First-principles data

transition-state theory on RPBE//r2SCAN+rVV10 gives the reaction SiH3Cl(g) → SiH2Cl* + H* (dissociative adsorption) at two bonded surface atoms (bare Si and bare Si) on Si(110) surface with its remaining dangling bonds terminated by H (1.25 nm² cell) (remark: r2SCAN+rVV10 missed its lab check on barriers) a decadic logarithm of the rate per available site in 1/s, from the gas phase over the barrier, at 1 Torr and 400 °C of -1.6, a decadic logarithm of the rate per available site in 1/s, from the gas phase over the barrier, at 1 Torr and 600 °C of -0.9, a decadic logarithm of the rate per available site in 1/s, from the gas phase over the barrier, at 1 Torr and 800 °C of -0.4 and a decadic logarithm of the rate per available site in 1/s, from the gas phase over the barrier, at 1 Torr and 1000 °C of 0.0.